Crystal; Case; Functional; Remark; Result
diamond cubic Si; nearest-neighbor Crᵢ–Ge_Si pair, charge +1, spin 5/2, about C2v symmetry, nucleus: Si with 4 Si at 2.35 to 2.42 Å and 1 Cr at 2.74 Å, 2.74 Å from the atom with the most spin; hybrid DFT (HSE06); -; "integrated spin magnetization in the atom's Voronoi volume 0.054 electrons; Ns↑ − Ns↓ in the atom's PAW sphere -0.001 electrons; spin-up minus spin-down p occupation in the atom's PAW sphere 0.007 electrons; d-orbital spin population in the atom's PAW sphere 0.004 electrons"
the gas-phase dissociative ionization e⁻ + ClOF → ClF + O⁺ + 2 e⁻; -; ωB97M-V//ωB97X-D3(BJ); not checked against measurements; 0 K thermochemical limit for the reaction 15.46 eV